When CdZn3S2Te2 (P3m1) is calculated with r²SCAN, the formation energy is -0.7 eV per atom.
When LiCu2Si (Fm-3m) is calculated with r²SCAN, the formation energy is -0.2 eV per atom.
We ran vdW-DF2 on LuPtSn (P-62m) (remark: doubtful: it includes the strain energy of another functional's geometry) and found that its formation energy is -0.8 eV per atom.
We ran GGA-PBEsol on ScCr2Ga4 (I4/mmm) and found that its formation energy is -0.3 eV per atom.
We ran HSE on CdSnPAs (I2_12_12_1) and found that its formation energy is -0.2 eV per atom.
When Cu4HfZrSe6 (Pm) is calculated with mBEEF (remark: doubtful: it includes the strain energy of another functional's geometry), the formation energy is -0.8 eV per atom.
When MnFe5 (P6/mmm) is calculated with WC (remark: doubtful: it includes the strain energy of another functional's geometry), the formation energy is 0.2 eV per atom.
We ran LDA on Cs4LiAg3Ti2Te8 (C2) (remark: doubtful: it includes the strain energy of another functional's geometry) and found that its formation energy is -0.8 eV per atom.
When Ga3AlP2Sb2 (P3m1) is calculated with PET-OMAD-S (machine-learned potential), the formation energy is -0.2 eV per atom.
We ran GGA-PBEsol on InAl2GaBP5 (Cm) and found that its formation energy is -0.2 eV per atom.
When Na2Li2IrO4 (C2/m) is calculated with MACE-MPA-0 (machine-learned potential), the formation energy is -1.5 eV per atom.
When HfNb2Ir9 (P-3m1) is calculated with revTPSS (remark: doubtful: it includes the strain energy of another functional's geometry), the formation energy is -0.7 eV per atom.
We ran MACE-MPA-0 (machine-learned potential) on Cs3Bi3S3TeSe2 (Cm) and found that its formation energy is -0.7 eV per atom.
When HfRuSb (F-43m) is calculated with LDA (remark: doubtful: it includes the strain energy of another functional's geometry), the formation energy is -0.5 eV per atom.
We ran PET-MAD-S 1.6 (machine-learned potential) on Ta2NbW5 (I4/mmm) and found that its formation energy is -0.1 eV per atom.
When CdHg3S2SeTe (Amm2) is calculated with rVV10 (remark: doubtful: it includes the strain energy of another functional's geometry), the formation energy is -0.2 eV per atom.
We ran HSE on Ti5C4O (Immm) (remark: doubtful: it includes the strain energy of another functional's geometry) and found that its formation energy is -1.4 eV per atom.
When AgGaP2S6 (C2) is calculated with PET-OMat-S+D3(BJ) (machine-learned potential), the formation energy is -0.4 eV per atom.
We ran PET-OMat-S (machine-learned potential) on RuCoAl (Cmcm) and found that its formation energy is -0.2 eV per atom.
When Ag2HgSiOTe3 (Cm) is calculated with HSE, the formation energy is -0.4 eV per atom.
We ran LDA on Ba2ScBiO6 (R-3) (remark: doubtful: it includes the strain energy of another functional's geometry) and found that its formation energy is -2.8 eV per atom.
When Mg2GeSe4 (I-42m) is calculated with WC (remark: doubtful: it includes the strain energy of another functional's geometry), the formation energy is -0.8 eV per atom.
We ran r2SCAN+SOC on La3Cu2Zn7 (C2/m) (remark: doubtful: it includes the strain energy of another functional's geometry) and found that its formation energy is -0.3 eV per atom.
When KRhSe2 (R-3m) is calculated with GGA-PBEsol, the formation energy is -0.7 eV per atom.
We ran HSE on Rb2CuAuCl2Br4 (I4/mmm) (remark: doubtful: it includes the strain energy of another functional's geometry) and found that its formation energy is -1.1 eV per atom.
When BaAu2GaGe (I-4m2) is calculated with r²SCAN, the formation energy is -0.6 eV per atom.
When Hf4CN3 (P4/mmm) is calculated with r²SCAN, the formation energy is -1.7 eV per atom.
We ran GGA-PBEsol on Ge3Sn2Pb3 (Fmm2) and found that its formation energy is 0.2 eV per atom.
We ran r2SCAN+rVV10 on HfNb2TiO8 (Imm2) and found that its formation energy is -3.2 eV per atom.
We ran r2SCAN+rVV10 on a 2D sheet of SrPbZn2O2S2 (P3m1) (1-layer) and found that its formation energy is -1.4 eV per atom.
When Sc6PtTe2 (P-62m) is calculated with HSE (remark: doubtful: it includes the strain energy of another functional's geometry), the formation energy is -1.0 eV per atom.
We ran revTPSS on Cu2C3S3 (P-1) (remark: doubtful: it includes the strain energy of another functional's geometry) and found that its formation energy is 0.1 eV per atom.